{"compound": "rhombohedral FeRuMg2O6", "space_group": "R3, rhombohedral", "system": "neutral lithium at an interstitial site, 40-atom cell, μi = μi(pure element)", "method": "DFT (PBEsol)", "remark": "doubtful", "defect formation enthalpy ΔHf [eV]": -1.62}
{"compound": "AgH2SO5", "space_group": "P-1", "system": "neutral Ag vacancy (site 2 of 2), 36-atom cell, from the pure elements", "method": "DFT (LDA)", "remark": "doubtful: it includes the strain energy of another functional's geometry", "defect formation enthalpy ΔHf [eV]": 1.88}
{"compound": "tetragonal PdCo3", "space_group": "P4/mmm, tetragonal", "system": "neutral oxygen at an interstitial site, cobalt-rich, 32 atoms/cell", "method": "BEEF-vdW", "remark": "doubtful: it includes the strain energy of another functional's geometry", "defect formation enthalpy ΔHf [eV]": 2.33}
{"compound": "monoclinic AlNi6Te2", "space_group": "Cm, monoclinic", "system": "neutral aluminum self-interstitial, 36-atom cell, μi = μi(pure element)", "method": "DFT (r2SCAN)", "remark": "doubtful: a label or description may not fit the structure that was computed", "defect formation enthalpy ΔHf [eV]": 0.36}
{"compound": "Ba2CaTaO6", "space_group": "C2/m", "system": "neutral Ba vacancy, 30-atom cell, from the pure elements", "method": "r2SCAN+SOC", "remark": "doubtful: it includes the strain energy of another functional's geometry", "defect formation enthalpy ΔHf [eV]": 9.83}
{"compound": "W2NbS5Te", "system": "neutral sulfur monovacancy (site 4 of 5) in a sheet, 27-atom cell, μi = μi(pure element)", "method": "DFT (r2SCAN)", "defect formation enthalpy ΔHf [eV]": 3.01}
{"compound": "Hf5Pt3", "space_group": "I4/mcm", "system": "neutral Hf vacancy (15-fold site), 32-atom cell, Hf-rich", "method": "DFT (r2SCAN)", "defect formation enthalpy ΔHf [eV]": 2.64}
{"compound": "cubic AlZnPdTi", "space_group": "F-43m, cubic", "system": "neutral aluminum monovacancy, 32-atom cell, μi = μi(pure element)", "method": "DFT (PBEsol)", "defect formation enthalpy ΔHf [eV]": 1.32}